Computed values

Crystal & Space group & Functional & Total magnetic moment per atom [μB per atom] \\
\hline
MgAl2SiAs4 & I-42m, no. 121 & r²SCAN+rVV10 & 0.0 \\
SrTl2Sn3 intermetallic & Cmmm, no. 65 & DFT (r2SCAN) & 0.0 \\
barium hafnium oxide (Ba3HfO5) & P4/mmm, no. 123 & r²SCAN+rVV10 & 0.0 \\
SnI2Cl6 & Imm2, no. 44 & rev-vdW-DF2 & 0.0 \\
matlockite lead fluorochloride & - & rev-vdW-DF2 & 0.0 \\
N3Br & Pm & DFT (r2SCAN) & 0.0 \\
Ra3Pd2PtHg3 & P-62m & DFT (r2SCAN) & 0.0 \\
silver tantalum sulfide (AgTaS2) & R3m, no. 160 & DFT (r2SCAN) & 0.0 \\
Na2Ga2S3 & C2/m & DFT (r2SCAN) & 0.0 \\
BaBiPo8 & R-3m, no. 166 & r²SCAN+rVV10 & 0.0 \\
barium yttrium copper arsenide (BaYCuAs2) & R3m, no. 160 & DFT (r2SCAN) & 0.0 \\
CaSn2N2 & P-3m1 & DFT (PBEsol) & 0.0 \\
MoIn10S2 & P3m1 & r²SCAN+rVV10 & 0.0 \\
K2PbH2S3 & P1, no. 1 & r²SCAN+rVV10 & 0.0 \\
NaI2F & P-6m2, no. 187 & DFT (r2SCAN) & 0.0 \\
MgRhCd intermetallic & I4mm, no. 107 & DFT (r2SCAN) & 0.0 \\